Sc2ZrFeCu2Al3 [Amm2] by r²SCAN → maximum local spin magnetic moment μ_spin within a sphere 2.20 Bohr magnetons
Fr5Rb3H8 [R-3m] by r²SCAN+rVV10 → average Fr Bader charge 0.75 e, average Rb Bader charge 0.78 e, average H Bader charge -0.76 e
CsKFe4S6 [Amm2] by r²SCAN → a-axis hole effective mass 3.4 m0, hole effective mass along the b axis 18 m0, hole effective mass along [001] 20 m0
NbIr4Al3 [P4/mmm] by r²SCAN → first-neighbor distance r(Ir–Al) 2.56 Å, first-neighbor distance r(Nb–Ir) 2.83 Å
RuInSn2 [Cmcm] by r²SCAN → mean interband ε″ (800–2500 nm) 22
BaAgAuZn [R3m] by r²SCAN → barium 5d density of states at the Fermi energy per eV per barium atom 0.67, silver 4d density of states at the Fermi energy per eV per silver atom 0.033, gold 5d density of states at the Fermi energy per eV per gold atom 0.055, zinc 3d density of states at the Fermi energy per eV per zinc atom 0.006
HoRhGe2 [Immm] by r²SCAN (remark: metallic, and in good metals electrons carry most of the heat) → carrier thermal conductivity at 300 K according to the Wiedemann–Franz law 20 W m⁻¹ K⁻¹, bulk/shear modulus ratio 2.35, longitudinal sound velocity 4.61 km s⁻¹, transverse sound velocity 2.40 km s⁻¹, Debye sound velocity v_D 2.69 km s⁻¹, Debye temperature 302 K, minimum phonon thermal conductivity 0.75 W m⁻¹ K⁻¹
Nb5Si3 [I4/mcm] by r²SCAN → Nb 4d electron count per atom (filled states) 4.3, DOS-weighted average of E − E_F over occupied Nb 4d states -2.42 eV, Si 3p electron count per atom (filled states) 2.8, DOS-weighted average of E − E_F over occupied Si 3p states -3.61 eV
K2CaAs2O7 [P21/c] by r²SCAN shifted to the HSE06 gap → optical absorption edge at 1 μm⁻¹ (direct transitions only) 6.17 eV, calculated onset–gap separation (E_onset − E_gap) 0.41 eV, optical absorption edge at 10 μm⁻¹ (direct transitions only) 6.80 eV, coefficient of direct absorption for 589 nm light 0.00 per μm, theoretical maximum power conversion efficiency of a 0.5 μm thick solar cell from direct absorption 0.0 %
Ba3CaMo2O9 [C2] by HSE → calculated bandgap energy 1.34 eV
BiInBr6 [C2] by r²SCAN+rVV10 → Bi 6s electron count per atom (filled states) 2.0, barycentre of the filled part of the Bi 6s band referenced to the valence band edge E_v -9.22 eV, Bi 6p electron count per atom (filled states) 2.0, In 5s electron count per atom (filled states) 0.9, barycentre of the filled part of the In 5s band referenced to the valence band edge E_v -5.78 eV, In 5p electron count per atom (filled states) 1.5
Ba5Y8Ni4O21 [I4/m] by r²SCAN+U → bulk modulus B_0 133 GPa